Simulation summary

compound	space group	system	functional	defect formation enthalpy with the Fermi energy at midgap [eV]
ordered ZnSe₀.₈₇₅S₀.₁₂₅	F4̄3m	Hᵢ center, in the growth that favours it most	r2SCAN with HSE06 band edges	1.82
zinc-blende InSb	-	C_Sb center, in the growth that favours it most	r2SCAN+rVV10 with HSE06 band edges	2.86